Q: What does RPBE//rev-vdW-DF2 give for the reaction Mo((CH3)3CN)2(N(CH3)2)2* → Mo((CH3)3CN)(N(CH3)2)2* + (CH3)3CN* on Si-terminated hexagonal MoSi2(10-11) (remark: the saddle has no imaginary mode on a rigid slab)?
A: The energy of the transition state relative to the gas-phase reactant is 1.92 eV.

Task: estimate the r2SCAN+rVV10//rev-vdW-DF2 result for the reaction AlH3(N(CH3)3)* → AlH3* + N(CH3)3* on Al/Sc-terminated Al3Sc(111) precovered with 10.3 Sc per nm² (1.16 nm² of surface per periodic cell) (remark: the same calculation in rev-vdW-DF2 missed its lab check on clean surfaces' barriers; may include the slab's own magnetism; further bonds break past the saddle).
Answer: energy of the transition state relative to the gas-phase reactant -2.33 eV

Q: What does r2SCAN+rVV10//rev-vdW-DF2 give for the surface reaction SiH3N(C(CH3)(NCH3))(CH3)(ads) → Me-amd(ads) + SiH3(ads) on Ir(111) (Me-amd: N,N'-dimethylacetamidinate) (remark: the same calculation in rev-vdW-DF2 missed its lab check; it probably has a faster way to split; only an estimate, as no saddle converged; a reactant or product has no intact minimum)?
A: The energy of the transition state relative to the gas-phase reactant is -0.61 eV.

Task: estimate the rev-vdW-DF2 result for loss of one H from SiH3OC(CH3)(CHC(CH3)(O))* to form SiH2OC(CH3)(CHC(CH3)(O))* and H* on rhodium (211) (remark: this method missed its lab check; it probably has a faster way to split; the saddle is mainly another motion than the bond's breaking).
Answer: energy of the transition state relative to the gas-phase reactant -2.27 eV

Q: What does r2SCAN+rVV10//rev-vdW-DF2 give for the reaction MoF6* → MoF5* + F* on Mo(110) precovered with 23.2 B per nm² (1.12 nm² cell) (remark: the same calculation in rev-vdW-DF2 missed its lab check on clean surfaces' barriers; only an estimate, as no saddle converged)?
A: The energy of the transition state relative to the gas-phase reactant is -0.95 eV.

Q: What does r2SCAN+rVV10//rev-vdW-DF2 give for the reaction AlHF2* → AlHF* + F* on Al/Ir-terminated IrAl(110) (remark: the same calculation in rev-vdW-DF2 missed its lab check; the saddle has no imaginary mode on a rigid slab)?
A: The energy of the transition state relative to the gas-phase reactant is -2.39 eV.

Q: What does RPBE//rev-vdW-DF2 give for the formation of acac* and Si(CH3)3* from Si(CH3)3(OC(CH3)(CHC(CH3)(O)))* on the (0001) surface of ruthenium (acac: acetylacetonate)?
A: The energy of the transition state relative to the gas-phase reactant is 1.51 eV.

Q: What does RPBE//rev-vdW-DF2 give for breakdown of SiH(CH3)3 already adsorbed on cobalt (0001) into SiH(CH3)2* and CH3* (remark: it probably has a faster way to split)?
A: The energy of the transition state relative to the gas-phase reactant is 2.32 eV.

Q: What does r2SCAN+rVV10//rev-vdW-DF2 give for the decomposition of adsorbed TiCl4 to adsorbed TiCl3 and adsorbed Cl on silicon-terminated C54 TiSi2(111) with 17.6 preadsorbed titanium atoms per square nanometer (1.36 nm² of surface per periodic cell) (remark: the same calculation in rev-vdW-DF2 missed its lab check on clean surfaces' barriers; the program warned about an electronic state)?
A: The energy of the transition state relative to the gas-phase reactant is -5.91 eV and the energy of the transition state less that on the clean surface, both relative to the gas is -5.38 eV.

Q: What does RPBE//rev-vdW-DF2 give for CH3C(CH2)CH3(a) → CH3C(CH2)CH2(a) + H(a) on RhAl(110)-Al/Rh?
A: The energy of the transition state relative to the gas-phase reactant is 0.96 eV.

Q: What does RPBE//rev-vdW-DF2 give for the dissociation of adsorbed CH3N(CH3)CH2C(CH3)O into adsorbed CH3N(CH3)CH2C(CH2)O and H on Cu(111)?
A: The energy of the transition state relative to the gas-phase reactant is 1.74 eV.

Task: estimate the RPBE//rev-vdW-DF2 result for the elementary step Si2Cl6_ad → 2 SiCl3_ad on Si-terminated NiSi2(111) (remark: a lower path, on which other bonds change too, may exist; only an estimate, as no saddle converged).
Answer: energy of the transition state relative to the gas-phase reactant 1.95 eV